Computed values

Formula	Method	Remark	Edge-diffusion jump rate per path along the base of the step at 25 °C [s⁻¹]	Edge-diffusion jump rate per path along the base of the step at 100 °C [s⁻¹]	Edge-diffusion jump rate per path along the base of the step at 250 °C [s⁻¹]	Edge-diffusion jump rate per path along the base of the step at 400 °C [s⁻¹]
single Fe adatom at a close-packed step of Ta(110)	transition-state theory on PBEsol	the same calculation in r2SCAN+rVV10 missed its lab check on barriers	9900	480000	4e+07	4.6e+08
a single Co adatom at an A step (with a square microfacet) of Zr(0001)	transition-state theory on RPBE with PBEsol's prefactor	the same calculation in r2SCAN+rVV10 missed its lab check on barriers; the program warned about an electronic state; functionals disagree on its spin; the slab's magnetism may be an artefact	24	4400	1.6e+06	4.4e+07